Computed values

Formula  Space group  System  Method  Remark  Result
(100)-oriented Co7 Ga3 surface  C2/m  11.3 Å thick film  GGA-PBEsol  doubtful: the cells may differ in a second way, such as a distortion that only some of them made, so their differences needn't come from the stated change  work function 4.71 eV
S1 Se2 Sn1 Te3 W2  -  2D sheet  GGA-PBEsol  -  work function 4.73 eV
Pt8 Sr3 Zn1  Cm  neutral vacancy on the Pt sublattice (site 2 of 4), cell size N_atoms = 36  r²SCAN  -  mean outward shift of the defect site's first shell of neighbours 0.029 Å; largest shift of a host atom 0.138 Å
Al1 Pt3  P4/mbm  Be incorporated on the Pt sublattice (site 3 of 3), substitution level 1/24  HSE  -  substitution energy -0.41 eV